First-principles data

HSE06 on r2SCAN geometries gives an O atom (bonded to 1 In and 2 Ga; 3.79 Å from the defect) at interstitial H (charge +1; as a hydroxyl; nearest metals Zn at 2.2 Å, Ga at 2.4 Å, Zn at 2.6 Å, Zn at 2.7 Å and In at 2.7 Å) in non-crystalline InGaZnO$_4$ formed by cooling at 270 kelvin per picosecond (remark: such values missed their lab check; a learned potential made the glass) a ¹⁷O quadrupole coupling C_Q (eQV_zz/h) of 4.15 MHz.